Calculated properties

With r2SCAN+D3(BJ), we obtain for tin sulfide (SnS2) (space group R-3m) a calculated widest DOS gap near the Fermi level E_F of 1.703 eV and a calculated HOMO-LUMO gap of 1.703 eV. Experiment gives SnS2 (2H, P-3m1) a band gap of 2.2 eV (indirect).
Calculations on Ba substituting for Sr in strontium magnesium hydride (SrMgH4) (space group Cmc21) (substitution level 1/8) with M06-SX yield a calculated widest DOS gap near the Fermi level E_F of 3.880 eV and a calculated HOMO-LUMO gap of 3.880 eV.